Calculated properties

β-tellurium dioxide in Pbca, orthorhombic; HSE06 under pressure (with r²SCAN's cells and pressures); dE_g/d ln V of the lowest direct gap (HSE06) 2.73 eV
Cs2PdI6 in I4/mmm; HSE06 under pressure (with r²SCAN+rVV10's cells and pressures); dE_g/d ln V of the lowest direct gap (HSE06) 3.34 eV
HfAuAl in F-43m; HSE06 under pressure (with r²SCAN's cells and pressures); dE_g/d ln V of the lowest direct gap (HSE06) -0.23 eV
I<sub>4</sub>SiSr<sub>4</sub> in C2/m, monoclinic; HSE06 under pressure (with r²SCAN+rVV10's cells and pressures); dE_g/d ln V of the lowest direct gap (HSE06) 2.87 eV
In<sub>11</sub>P<sub>25</sub>Sn<sub>7</sub>Zn<sub>7</sub> in P1, triclinic; HSE06 under pressure (with r²SCAN's cells and pressures); dE_g/d ln V of the lowest direct gap (HSE06) -5.65 eV
BaK<sub>2</sub>Se<sub>4</sub>Sn in I-42m, tetragonal; HSE06 under pressure (with r²SCAN's cells and pressures); dE_g/d ln V of the lowest direct gap (HSE06) -0.81 eV
Br<sub>2</sub>CsCu in C2/c, monoclinic; HSE06 under pressure (with r²SCAN+rVV10's cells and pressures); dE_g/d ln V of the lowest direct gap (HSE06) -1.94 eV
cesium stannate in Cmcm, orthorhombic; HSE06 under pressure (with r²SCAN+rVV10's cells and pressures); dE_g/d ln V of the lowest direct gap (HSE06) -4.47 eV
Br<sub>6</sub>HgMgRb<sub>2</sub> in P4/m, tetragonal; HSE06 under pressure (with r²SCAN's cells and pressures); dE_g/d ln V of the lowest direct gap (HSE06) -3.93 eV
AsF<sub>6</sub>In in R-3, rhombohedral; HSE06 under pressure (with r²SCAN's cells and pressures); dE_g/d ln V of the lowest direct gap (HSE06) 3.74 eV
Ca<sub>3</sub>LaSbTe<sub>3</sub> in P4<sub>2</sub>/mcm, tetragonal; HSE06 under pressure (with r²SCAN's cells and pressures); dE_g/d ln V of the lowest direct gap (HSE06) 2.62 eV
As<sub>2</sub>Ba<sub>3</sub>S<sub>8</sub> in C2, monoclinic; HSE06 under pressure (with r²SCAN's cells and pressures); dE_g/d ln V of the lowest direct gap (HSE06) 3.12 eV
GeI<sub>10</sub>Tl<sub>6</sub> in P-31c, trigonal; HSE06 under pressure (with r²SCAN+rVV10's cells and pressures); dE_g/d ln V of the lowest direct gap (HSE06) 3.41 eV
F<sub>6</sub>TlV in R-3, rhombohedral; HSE06 under pressure (with r²SCAN's cells and pressures); dE_g/d ln V of the lowest direct gap (HSE06) 5.92 eV
Cs2PtI2Cl4 in I4/mmm; HSE06 under pressure (with r²SCAN+rVV10's cells and pressures); dE_g/d ln V of the lowest direct gap (HSE06) 3.64 eV
silver perrhenate in I4<sub>1</sub>/a, tetragonal; HSE06 under pressure (with r²SCAN's cells and pressures); dE_g/d ln V of the lowest direct gap (HSE06) 4.97 eV
Rb2NaLiTe2 in Pccm; HSE06 under pressure (with r²SCAN+rVV10's cells and pressures); dE_g/d ln V of the lowest direct gap (HSE06) -3.59 eV
B1 calcium selenide; HSE06 under pressure (with r²SCAN+rVV10's cells and pressures); dE_g/d ln V of the lowest direct gap (HSE06) 1.55 eV
Ba4NI4Cl in I222; HSE06 under pressure (with r²SCAN+rVV10's cells and pressures); dE_g/d ln V of the lowest direct gap (HSE06) 3.66 eV
Br<sub>4</sub>Tl<sub>2</sub>Zn in P4<sub>2</sub>/mcm, tetragonal; HSE06 under pressure (with r²SCAN+rVV10's cells and pressures); dE_g/d ln V of the lowest direct gap (HSE06) 5.97 eV
Li11P2S9Cl3 in P1; HSE06 under pressure (with r²SCAN+rVV10's cells and pressures); dE_g/d ln V of the lowest direct gap (HSE06) -0.46 eV
CsAgBr2 in I-4m2; HSE06 under pressure (with r²SCAN+rVV10's cells and pressures); dE_g/d ln V of the lowest direct gap (HSE06) -1.70 eV